DFT results

- K6Mg5(CO3)8 (R-3): r2SCAN+rVV10 net magnetic moment 0.00 μB/atom
- lithium tetrafluoroborate (Cmcm, no. 63): GW (G0W0@r2SCAN) calculated band gap 14.57 eV
- LiRuO3 (R3c): r2SCAN density 5.39 g/cm³, cohesive energy 4.75 eV/atom
- bismuth sulfide (Pnma, no. 62): r2SCAN+D4 density 7.12 g/cm³; vs measured: density = 7 g/cm³
- L10 NiPd (P4/mmm, no. 123): PBE net magnetic moment 0.55 μB/atom
- Cs₂HfO₃ (Cmcm, no. 63): B3LYP volume 22.6 Å³/atom
- CaRe₂Si₂ (I4/mmm, no. 139): r2SCAN volume 17.3 Å³/atom
- V₄O₉ (Cm, no. 8): r2SCAN density 4.24 g/cm³, energy above competing phases 68 meV/atom, cohesive energy 5.89 eV/atom; vs measured: V4O9 (orthorhombic, Pnma): density = 3.77 g/cm³ (X-ray density)